According to r²SCAN+rVV10, Nb3Te2 in I4/mmm has a mean atomic volume of 22.6 Å3/atom.
At the HSE06 with spin–orbit coupling level, n-type conduction in Rb₄OBr₂ in I4/mmm, #139 shows a Seebeck coefficient at 900 K and a carrier concentration of 1e+18 cm⁻³ of -522 uV/K, a Seebeck coefficient at 900 K and a carrier concentration of 1e+19 cm⁻³ of -326 uV/K and a Seebeck coefficient at 900 K and a carrier concentration of 1e+20 cm⁻³ of -146 uV/K.
At the r2SCAN level, YCuZrS₄ in Imma, #74 (at 300 K) shows a median mean free path Λ of thermal energy carriers of 58 nm, a median heat-carrier speed of 2.6 km/s and a median heat-carrier lifetime of 19 ps.
At the r²SCAN with spin–orbit coupling level, n-type conduction in ErBi₂O₄I in P4/mmm, #123 shows a Seebeck coefficient at 900 K and a carrier concentration of 1e+18 cm⁻³ of -475 uV/K, a Seebeck coefficient at 900 K and a carrier concentration of 1e+19 cm⁻³ of -280 uV/K and a Seebeck coefficient at 900 K and a carrier concentration of 1e+20 cm⁻³ of -112 uV/K.
According to HSE06, free holes in NdSeF in P4/nmm, #129 has a (S²σ/τ)_max at T = 300 K of 15 ×10¹⁰ W/(m K² s), a (S²σ/τ)_max at T = 600 K of 31 ×10¹⁰ W/(m K² s) and a (S²σ/τ)_max at T = 900 K of 45 ×10¹⁰ W/(m K² s).
According to r²SCAN+rVV10, Na2AuSb in Cmcm (at 300 K) has a third-order anharmonic force in classically sampled thermal configurations as a percent of the harmonic force of 27, a 100 × τ_4ph⁻¹/τ_total⁻¹ for heat-carrying modes of 21 and a percent of lattice heat conduction due to interband phonon tunneling of 13.
At the r²SCAN with spin–orbit coupling level, free holes in ordered Mg₀.₅Zn₀.₅Te in P3m1, #156 shows a (S²σ/τ)_max at T = 300 K of 5.7 ×10¹⁰ W/(m K² s), a (S²σ/τ)_max at T = 600 K of 17 ×10¹⁰ W/(m K² s) and a (S²σ/τ)_max at T = 900 K of 28 ×10¹⁰ W/(m K² s).
According to r²SCAN+U, VS₃O₉ in Cc, #9 has a largest phonon frequency in the Brillouin zone of 1383 cm^-1, a maximum ωLO(Γ) of 1378 cm^-1, a ⟨ωph⟩ of 491 cm^-1, a first-moment Debye temperature of 942 K, a width of the largest phonon bandgap of 235 cm^-1 and an E_ZPE of 91.3 meV atom⁻¹.